Calculated properties

SrPbSn2O6 (I-42m, #121) was studied in LAK, where its absorption edge at α = 10 μm⁻¹ equals 4.315 eV, its R at 589 nm equals 13.46 %, its real refractive index (589 nm) equals 2.159, its imaginary refractive index (589 nm) equals 0.000, its real refractive index (193 nm) equals 2.108 and its imaginary refractive index (193 nm) equals 1.002. Within r²SCAN, BeHg3SeTe3 (Amm2) is found to have an absorption edge at α = 10 μm⁻¹ of 1.732 eV, a R at 589 nm of 37.11 %, a real refractive index (589 nm) of 3.662, an imaginary refractive index (589 nm) of 1.248, a real refractive index (193 nm) of 1.855 and an imaginary refractive index (193 nm) of 2.045. Within r²SCAN+D3(BJ), As2SSe2 (C2/m, #12) (remark: doubtful) is found to have an absorption edge at α = 10 μm⁻¹ of 1.274 eV. Pb3Be3S2Se4 (Cm, #8) (+1.5% [010] uniaxial strain) was studied in HSE06, where its absorption edge at α = 10 μm⁻¹ equals 2.522 eV, its real refractive index (193 nm) equals 1.970 and its imaginary refractive index (193 nm) equals 2.049.